DFT results

r2SCAN+rVV10 with HSE06 band edges gives a ZrSeS/WSSe heterobilayer (remark: this method failed a lab check: barrier for holes) a valence-band offset (WSSe minus ZrSeS) of 0.988 eV.
r2SCAN+rVV10 gives single-layer BiOCl on a Ni(111) electrode a rigid work of separation of 0.529 J/m^2, an interfacial spacing of 2.445 angstrom, a contact work function of 4.967 eV and a change in vacuum level upon adsorption of the 2D material of -0.665 eV.